Li2BaSe2 (space group P-3m1) / r2SCAN+D3(BJ) / conduction-band effective mass 0.61 m₀
Hg3Al3S3I2Br (space group P31m) / PET-OMat-S+D3(BJ) (machine-learned potential) / transverse elastic wave velocity in the polycrystal 1.431 km s⁻¹ / Debye temperature derived from elastic moduli 155.0 K
Ca6ZrSe8 (space group Fm-3m) / PBEsol / conduction-band effective mass 0.57 m₀
Ti2CoIr3 (space group R-3m) / HSE06 (remark: doubtful: the cells may be in different spin or electronic states, so their differences needn't come from the stated change; without LO-TO splitting) / highest-frequency Γ mode without LO–TO splitting 328 cm⁻¹
ScAl2N3 (space group I-4m2), uniaxial [100] strain of -2.25%, laterally clamped / GAM / strain-induced change in total energy 6.547 meV atom⁻¹ / axial stress under uniaxial loading (tensile positive) -7.620 GPa
BSi2As (space group I-42d), (001) plane strained biaxially by -0.75% / HSE06 / lattice constant a 5.038 Å / unit-cell parameter c 10.08 Å / mass per unit volume 3.685 g/cm³ / average distance from each atom to its closest neighbor 2.106 Å / d_min(As–first shell) 2.378 Å / d_max from As to its first coordination shell 2.378 Å
Sn2Si3C4Ge (space group R3m), at p = 6 GPa / r2SCAN / frequency of the lowest Γ-point optical mode (negative values denote imaginary frequencies) 67.63 cm⁻¹
CdMg2S3 (space group P3m1) / r2SCAN / volume per atom 23.6 Å^3/atom
Ba2Sr2Ca4Si3Ge (space group I4mm) / PBEsol / K0 33 GPa
Al7As2Sb5 (space group R3m) / HSE06 / formation energy from the elements -0.35 eV/atom
Cu2In2B (space group Immm) / PET-MAD-S 1.6 (machine-learned potential) (remark: without LO-TO splitting) / highest-frequency Γ mode without LO–TO splitting 454 cm⁻¹
V5Fe (space group Cmmm) / MACE-MPA-0 (machine-learned potential) / K0 221 GPa
Nb2IrPt5 (space group I4/mmm), under uniaxial strain of -1% in the [100] direction / HSE06 / D(E) averaged from about 0.2 eV below to about 0.2 eV above EF 0.704 states/eV per atom / strain-induced change in total energy 1.617 meV atom⁻¹ / axial stress under uniaxial loading (tensile positive) -3.429 GPa
Rb2Na2Mg3ZnAs4 (space group Fmm2) / BLYP / conduction-band effective mass 0.10 m₀
Ga2BNP2 (space group Cm) / PBEsol / K0 131 GPa
AlGaTe5 (space group I-4) / PBEsol / formation energy from the elements -0.25 eV/atom
Ir2PdGe3 (space group P4/mmm) / WC / D(E) averaged from about 0.2 eV below to about 0.2 eV above EF 0.740 states/eV per atom
Au2ZnSnS4 (space group I-42m), at the lattice parameters of Ag2ZnSnS4 / HSE06 / calculated min. direct gap 0.392 eV
Hg5S3Te2 (space group I-4m2) / Stillinger-Weber (force field) (remark: without LO-TO splitting) / highest-frequency Γ mode without LO–TO splitting 340 cm⁻¹
Sn2Te (space group P63/mmc) / PET-OMat-S (machine-learned potential) / volume per atom 31.2 Å^3/atom
InAl3N2As2 (space group P3m1), at the lattice parameters of GaAl3N2As2 / PBEsol (remark: without LO-TO splitting) / highest-frequency Γ mode without LO–TO splitting 711 cm⁻¹
YAgSe2 (space group P-421m) / PBEsol / volume per atom 23.5 Å^3/atom
FeCo4Al3 (space group P4/mmm) / r2SCAN / frequency of the lowest Γ-point optical mode (negative values denote imaginary frequencies) 127.5 cm⁻¹
W2RuNi (space group P4/mmm) / HSE06 / single-crystal elastic constant C13 217.2 GPa / single-crystal elastic constant C33 494.5 GPa / single-crystal elastic constant C44 182.2 GPa / Voigt-Reuss-Hill Poisson ratio ν_VRH 0.303
Pb7Ge4Si (space group P3m1) / PBEsol / formation energy from the elements 0.36 eV/atom
Ni2AuCd (space group P4/mmm), under uniaxial strain of -1% in the [100] direction / BEEF-vdW / frequency of the lowest Γ-point optical mode (negative values denote imaginary frequencies) 78.89 cm⁻¹
La2YCu3O6 (space group C2/m) / optB86b-vdW (remark: doubtful: it includes the strain energy of another functional's geometry) / formation energy from the elements -2.50 eV/atom
BaCaSb (space group P4/nmm) / HSE12s / volume per atom 37.5 Å^3/atom
RuAl2 (space group Fddd), (100) plane strained biaxially by +0.5% / r2SCAN / volume per atom 13.8 Å^3/atom
HfTa2V3C6 (space group P4/mmm) / PET-MAD-S 1.6 (machine-learned potential) / K0 255 GPa
ordered GaSe0.5S0.5 (space group P2/m) / LDA / volume per atom 22.3 Å^3/atom
L12 FePt3 / MACE-MPA-0 (machine-learned potential) (remark: not the ground state) / frequency of the lowest Γ-point optical mode (negative values denote imaginary frequencies) 116.2 cm⁻¹